First-principles data

Ga₃Rh₂Mg₂ in C2/m by r²SCAN → computed electronic band gap 0.0 eV
Sn₂IrLa in Cmcm by r²SCAN → bulk resistivity times mean free path along the axis where the product is largest 28.8 ×10⁻¹⁶ Ω m²
olivine-type Mg₂GeSe₄ by r²SCAN → energy separation between the two highest valence bands 0.00 eV
Ga₄Pd₂Y₃ in C2/m by r²SCAN → interband ε_2 at 0.5 eV 52, interband ε_2 at 0.75 eV 44, interband ε_2 at 1 eV 37, interband ε_2 at 1.25 eV 30, interband ε_2 at 1.5 eV 24, interband ε_2 at 2 eV 14
AlIrCe in Pnma by r²SCAN → slope of ln(magnetic moment) vs. ln(volume) 5.92, incompressibility K 118 GPa
CsMnO4 in Pnma by r²SCAN → mean atoms-in-molecules (AIM) basin volume for Cs 34.0 Å3, mean atoms-in-molecules (AIM) basin volume for Mn 7.2 Å3, mean atoms-in-molecules (AIM) basin volume for O 18.1 Å3
C₇H₅NO₅Pb in P2₁/c by r2SCAN+rVV10 → electron effective mass m_e* at 3° from a 1.4 m_e, m_e* at 3° from the ab-plane normal 4.8 m_e, electron effective mass along [010] 18 m_e
InPd₂La₆ in Immm by r²SCAN → formation energy -0.5 eV atom⁻¹
AuAgLa₂Ge₂ in P-6m2 by r²SCAN → bulk resistivity times mean free path along the axis where the product is largest 337 ×10⁻¹⁶ Ω m²
BaTi2O5 in C2 by r²SCAN → C46 -15.5 GPa
PdAgNaF₆ in P-31c by r²SCAN → DOS effective mass m_d* of the conduction band 6.2 m_e, N_C (300 K) 3.9e+20 per cm³, gap to the next-higher conduction band 0.06 eV, effective hole mass 2.9 m_e, DOS effective mass m*_DOS (holes) 11 m_e, N_v at 300 K 9.1e+20 per cm³
In₂Ir in Fddd by r²SCAN → mean atoms-in-molecules (AIM) basin volume for Ir 21.4 Å3, mean atoms-in-molecules (AIM) basin volume for In 19.2 Å3